Calculated properties

Crystal & Symmetry & System & Method & Remark & Result & experimental value \\
\hline
Ag$_{2}$Cu & P4/mmm, no. 123 & - & WC & - & N(E) within ~0.2 eV of E$_{F}$ 0.293 states/eV per atom & - \\
HfSiC$_{2}$ & Cm, no. 8 & cell parameters taken from TiSiC$_{2}$ & PBEsol & doubtful: a control may not isolate what it is meant to, or may not be quite as described & theoretical band-gap energy 0.00 eV & - \\
KS & P6$_{3}$/mmc, no. 194 & - & optPBE-vdW & without LO-TO splitting & top zone-centre optical mode 419 cm⁻¹ & - \\
TaCo2B2 & I4/mmm & - & HSE06 & - & K$_{0}$ 323 GPa & - \\
LiCdAlS3 & Cm & - & HSE06 & - & E$_{f}$ -1.19 eV per atom & - \\
Ni$_{2}$AgGa & I4/mmm, no. 139 & - & PET-OMat-S (machine-learned potential) & without LO-TO splitting & top zone-centre optical mode 240 cm⁻¹ & - \\
KAg2PO3S & Cm & - & SevenNet-l3i5 (machine-learned potential) & without LO-TO splitting & top zone-centre optical mode 1044 cm⁻¹ & - \\
CaRu2SiP & I4mm & on the lattice of SrRu2SiP & PBEsol & - & phonon-limited basal-plane resistivity at 300 K 25.50 μΩ·cm; phonon-induced electrical resistivity in the c direction at 300 K 25.46 μΩ·cm; λ$_{ep}$ 0.365; electronic mean free path ℓ at 300 K 6.110 nm & - \\
NiAs-type TiSe & P6$_{3}$/mmc, no. 194 & ε$_{biax}$ = -1% in the (11$\bar{2}$0) plane & PET-MAD-S 1.6 (machine-learned potential) & - & elastic strain energy 2.389 meV atom⁻¹; average in-plane normal stress (+ tensile, − compressive) -2.218 GPa & - \\
K3NbSe4 & I-43m & - & r²SCAN-L & - & average volume per atom 32.0 Å³/atom & - \\
InGa2P3 & C222 & - & HSE06 & - & theoretical direct band gap 2.006 eV & - \\
Hf$_{3}$N$_{4}$ & R$\bar{3}$m, no. 166 & - & GW (G₀W₀@HSE06) & - & theoretical direct band gap 2.401 eV & Hf3N4 (cubic Th3P4 type, I-43d): band gap = 1.8 eV (nearly direct; spectroscopy combined with theory, soft X-ray spectroscopy) \\